Computed values

| Formula | Case | Theory | Remark | Mean ICOHP of the intact back bonds to Cu before the modification (lifted surface Cu bonded to 2 O of the added atoms) [eV] | Mean ICOHP of the intact back bonds to Cu after the modification (lifted surface Cu bonded to 2 O of the added atoms) [eV] |
|---|---|---|---|---|---|
| initially bare Cu(111), after adsorbing 9.1 O per nm² | 0.66 nm² cell | r²SCAN+rVV10 | a rebuilt layer, which a real surface needn't reach; from a provisional projection | -0.92 | -0.38 |